Calculated properties

Within r2SCAN, aluminum-vacancy-assisted migration of aluminum-site scandium in θ-Al2O3 [C2/m] (path: the lowest for long-range travel along one line, charge -3) (remark: a rival form or path lies close; not checked against measurements) is found to have a migration barrier at a hydrostatic volume change of -1.5% of 2.538 eV, a migration barrier at a hydrostatic volume change of +1.5% of 2.515 eV, a migration barrier at +2% biaxial strain in the (001) plane of 2.465 eV, a migration barrier at -1% strain under uniaxial stress along [100] of 2.464 eV and a migration barrier at +1% strain under uniaxial stress along [100] of 2.602 eV.